DFT results

[DFT-PBEsol] Ca4Zr4S7O5 (#1) (remark: doubtful: it includes the strain energy of another functional's geometry): energy of mixing from CaZrO3 and CaZrS3 in the Pnma structure = 118.7 meV/atom